At the r²SCAN level, WNi3Rh in P21/m, no. 11 shows an electronic density of states N(E_F) with SO coupling of 0.80 per eV per atom and a binding energy per atom relative to free atoms (SOC included) of 5.38 eV/atom.
According to r²SCAN, Ta12Sn3Sb in Pmmm has an electronic density of states N(E_F) with SO coupling of 1.05 per eV per atom.
At the r²SCAN level, NiSnGe in Pnma, no. 62 shows an electronic density of states N(E_F) with SO coupling of 0.37 per eV per atom.
At the r²SCAN level, ZrTa3Ru4 in Pmmm, no. 47 shows an electronic density of states N(E_F) with SO coupling of 0.77 per eV per atom and a binding energy per atom relative to free atoms (SOC included) of 7.00 eV/atom.
According to r²SCAN, Sc2MgSn2 in P4/mbm, no. 127 has an electronic density of states N(E_F) with SO coupling of 0.37 per eV per atom.
At the r²SCAN+rVV10 level, CoTe2I in P-1, no. 2 shows an electronic density of states N(E_F) with SO coupling of 0.45 per eV per atom.
At the r²SCAN level, Y3Rh2IrSn3 in P-62m, no. 189 shows an electronic density of states N(E_F) with SO coupling of 0.88 per eV per atom.
At the r²SCAN+rVV10 level, AgSbBrCl6 in C2 shows an electronic density of states N(E_F) with SO coupling of 0.20 per eV per atom.
At the r²SCAN level, Zr10AuBi6 in P-31m, no. 162 shows an electronic density of states N(E_F) with SO coupling of 0.68 per eV per atom.
At the r²SCAN level, Ca2Tl2N in P-3m1 shows an electronic density of states N(E_F) with SO coupling of 0.18 per eV per atom.
At the r²SCAN+rVV10 level, Mn2AsTe2 in R-3m, no. 166 shows an electronic density of states N(E_F) with SO coupling of 0.38 per eV per atom.
At the r²SCAN level, La6SnBi in P4/mmm shows an electronic density of states N(E_F) with SO coupling of 1.30 per eV per atom.
At the r²SCAN level, Fe3NiPt12 in P4/mmm, no. 123 shows an electronic density of states N(E_F) with SO coupling of 0.70 per eV per atom and a binding energy per atom relative to free atoms (SOC included) of 5.24 eV/atom.
According to r²SCAN, MgHfIrGa in F-43m, no. 216 has an electronic density of states N(E_F) with SO coupling of 0.39 per eV per atom.
According to r²SCAN, Y3Ir2AuIn3 in P-62m has an electronic density of states N(E_F) with SO coupling of 0.76 per eV per atom.
At the r²SCAN level, PdCuSn in I4mm, no. 107 shows an electronic density of states N(E_F) with SO coupling of 0.29 per eV per atom.
According to r²SCAN, Mg4In3Sn in Pmma, no. 51 has an electronic density of states N(E_F) with SO coupling of 0.40 per eV per atom.
According to r²SCAN+rVV10, K2Zn3SnAs4 in Cm, no. 8 has an electronic density of states N(E_F) with SO coupling of 0.012 per eV per atom.
According to r²SCAN, Mn3Au7 in C2/m, no. 12 has an electronic density of states N(E_F) with SO coupling of 0.37 per eV per atom.
According to r²SCAN, Ta2WMo8 in C2/m, no. 12 has an electronic density of states N(E_F) with SO coupling of 0.45 per eV per atom.
According to r²SCAN, BaAu4Ga in C2/m, no. 12 has an electronic density of states N(E_F) with SO coupling of 0.37 per eV per atom.
According to r²SCAN, NiIrSn2 in Pnnm, no. 58 has an electronic density of states N(E_F) with SO coupling of 0.42 per eV per atom.
According to r²SCAN+rVV10, PrBi in P4/mmm, no. 123 has an electronic density of states N(E_F) with SO coupling of 0.30 per eV per atom.
According to r²SCAN, SrPdCuSb2 in P4/nmm, no. 129 has an electronic density of states N(E_F) with SO coupling of 0.34 per eV per atom.
At the r²SCAN level, Pd3Au2In4 in C2/m, no. 12 shows an electronic density of states N(E_F) with SO coupling of 0.28 per eV per atom.
According to r²SCAN, Ba2In15Sn2 in R-3m, no. 166 has an electronic density of states N(E_F) with SO coupling of 0.42 per eV per atom.
According to r²SCAN, La2Ir4CuSn3 in P-4m2, no. 115 has an electronic density of states N(E_F) with SO coupling of 0.55 per eV per atom.
At the r²SCAN+rVV10 level, EuCd2Sb2 in P-3m1, no. 164 shows an electronic density of states N(E_F) with SO coupling of 0.10 per eV per atom.
According to r²SCAN, Ag11Sb3 in Amm2, no. 38 has an electronic density of states N(E_F) with SO coupling of 0.17 per eV per atom.
According to r²SCAN, Hf3FeC in Cmcm, no. 63 has an electronic density of states N(E_F) with SO coupling of 0.63 per eV per atom and a binding energy per atom relative to free atoms (SOC included) of 6.49 eV/atom.
At the r²SCAN+rVV10 level, YSb3 in Pmm2, no. 25 shows an electronic density of states N(E_F) with SO coupling of 0.05 per eV per atom.
At the r²SCAN level, HfPd6Sb in P4/mmm, no. 123 shows an electronic density of states N(E_F) with SO coupling of 0.47 per eV per atom.